Simulation summary

amorphous SiO2 slab carrying 4.1 F atoms per nm² of surface, etch step (*O)SiF3 + *Si-F → *O-*Si + SiF4(g) (SiF4 leaving, with a neighbour's F; once the site has reacted with 2 HF), scission of the 1.60 Å bond at the Si with starting bonds Si-F 1.56, 1.57, 1.57 Å and Si-O 1.60 Å, in-plane cell area 1.45 nm²
functional: r2SCAN+rVV10
remark: one edge is a state of the slab's back; one patch of a glass that a learned potential made; one site of one small amorphous model; the surface is metastable, as it has a lower form
E_LUMO − E_vac of the slab (after the step, any gaseous product desorbed): -2.38 eV